Calculated properties

r2SCAN meta-GGA run on hexagonal wurtzite Al₀.₆₇Sc₀.₃₃N with a cation-site Be fraction of 2.08% and an anion-site O fraction of 2.08%, fully relaxed, single Al₃₁Sc₁₆BeN₄₇O SQS (remark: the same calculation in r2SCAN+rVV10 missed its lab check) finished: electromechanical coupling coefficient k_t² = 20.1 %
r2SCAN+rVV10 run on tetragonal (P42/nmc) HfO₂ with uncompensated O vacancies on 3.12% of the O sites, in-plane lattice fixed to that of the (111)-oriented polar phase under 0% biaxial strain, own lowest-energy orientation, Hf₃₂O₆₂ supercell finished: mean Z* of Hf = 5.17 e, mean Z* of O = -2.67 e
optB88-vdW//rev-vdW-DF2 run on H₂ adsorbed on N(CH₃)₂-precovered Mo(110) with 4.5 N(CH₃)₂ per nm², cell cross-section 1.12 nm^2 (remark: the same calculation in rev-vdW-DF2 missed its lab check on clean surfaces; it may split as it lands) finished: adsorption energy (negative values indicate binding) = -0.08 eV
PBEsol (partly with r2SCAN force constants) + T-matrix and Boltzmann transport run on carbon (Fd-3m), substitutional cerium dopant (Ce_C), neutral defects at 1e20 cm⁻³ (remark: the same calculation in r2SCAN missed its lab check; from a small supercell, whose images affect the defect strongly) finished: mean defect scattering rate of 4 THz phonons = 300 ns⁻¹, mean defect scattering rate of 6 THz phonons = 30 ns⁻¹, mean defect scattering rate of 8 THz phonons = 35 ns⁻¹, mean defect scattering rate of 12 THz phonons = 78 ns⁻¹, mean defect scattering rate of 16 THz phonons = 160 ns⁻¹, mean defect scattering rate of 24 THz phonons = 150 ns⁻¹
DFT (PBEsol) run on α-quartz SiO2(10-10) with 7.6 vicinal silanols per nm², band of the O-H stretch of hydrogen-bonded OH bonded to Si (5 modes per cell), 1.3 nm² cell (remark: not checked against measurements; rough, from few k-points) finished: IR intensity per cell summed over both in-plane directions = 11000 km/mol
transition-state theory on ωB97M-V//r2SCAN+rVV10 run on bare amorphous Al2O3, bis(ethylcyclopentadienyl)ruthenium adsorbed, 1.11 nm² cell, gas at 10 Pa (remark: not checked against measurements; includes a rearrangement of the surface; one patch of a glass that a learned potential made) finished: log₁₀ of the equilibrium fractional surface coverage of the undissociated molecule at 250 °C, reactions excluded = 0.0
B2GP-PLYP-D3(BJ)//ωB97X-D3(BJ) run on gas-phase dissociative ionization e⁻ + Co(CO)(NO)(CNMe) → Co(CO)(CNMe) + NO⁺ + 2 e⁻, CNMe: methyl isocyanide (remark: not checked against measurements; the double hybrid and the other functionals disagree; spin-contaminated) finished: thermodynamic threshold energy at 0 K = 9.95 eV
r2SCAN (VASP) run on gallium(III) antimonide (F-43m), S substituting for Sb at the (110) antiphase boundary, q = +1, with respect to the same defect in the bulk (remark: not checked against measurements) finished: E_site at d = 1.2 Å from the fault center (neighbors: 3 Ga, 1 Sb) = 0.358 eV, E_seg (3.2 Å from the fault midplane, coordinated by 4 Ga) = -0.039 eV, E_seg (5.4 Å from the fault midplane, coordinated by 4 Ga) = 0.006 eV